First-principles data

| Crystal | Symmetry | Case | Theory | Result |
|---|---|---|---|---|
| Y3PdGa2 | P4/mmm | - | PBEsol | density of states within about 0.2 eV of the Fermi level 0.472 states/eV per atom; shear modulus (Hill average) 35.21 GPa; Young's modulus (Hill average) 92.03 GPa; elastic constant C11 116.3 GPa; elastic constant C12 63.24 GPa; elastic constant C13 63.68 GPa |
| Nb2NiSi2 | Immm | - | optPBE-vdW | density of states within about 0.2 eV of the Fermi level 0.308 states/eV per atom |
| Au2GeSe2Te | Imm2 | - | LDA | density of states within about 0.2 eV of the Fermi level 0.197 states/eV per atom |
| Cu2CdPbS2Te2 | Fmm2 | at 2 GPa | PBEsol | density of states within about 0.2 eV of the Fermi level 0.328 states/eV per atom |
| α-Ti | P63/mmc | +1% uniaxial strain along [0001] | MS-PBEl | density of states within about 0.2 eV of the Fermi level 0.988 states/eV per atom; mean Fermi velocity 2.982 10⁵ m/s; energy relative to the unstrained cell 0.661 meV/atom; uniaxial stress, positive in tension 1.420 GPa |
| ZrNb3 | Fm-3m | - | PBEsol | density of states within about 0.2 eV of the Fermi level 1.669 states/eV per atom; mean Fermi velocity 4.499 10⁵ m/s; Drude plasma energy (mean over directions) 7.970 eV; resistivity times mean free path, ρλ (mean over directions) 4.113 10⁻¹⁶ Ω m² |
| TiVN | P4/nmm | - | HSE06 | density of states within about 0.2 eV of the Fermi level 0.316 states/eV per atom; shear modulus (Hill average) 148.4 GPa; Young's modulus (Hill average) 373.0 GPa; elastic constant C11 428.1 GPa; elastic constant C12 170.2 GPa; elastic constant C13 154.7 GPa |
| ZrTaRu2 | Fm-3m | - | PBEsol+SOC | density of states within about 0.2 eV of the Fermi level 0.895 states/eV per atom; mean Fermi velocity 3.715 10⁵ m/s |
| WC-type tungsten mononitride | - | - | mBEEF | density of states within about 0.2 eV of the Fermi level 0.476 states/eV per atom; mean Fermi velocity 7.585 10⁵ m/s |
| Sb3P | P-1 | - | rVV10 | density of states within about 0.2 eV of the Fermi level 0.072 states/eV per atom |
| Mo2PtAg | Pmm2 | - | r2SCAN | density of states within about 0.2 eV of the Fermi level 0.536 states/eV per atom; mean Fermi velocity 4.245 10⁵ m/s; Drude plasma energy (mean over directions) 4.730 eV; resistivity times mean free path, ρλ (mean over directions) 11.79 10⁻¹⁶ Ω m² |
| Mg2ZnCu2O5 | Imm2 | - | PBEsol | density of states within about 0.2 eV of the Fermi level 0.462 states/eV per atom; spin polarisation near the Fermi level -79.57 %; largest spin moment on one atom 0.585 μB |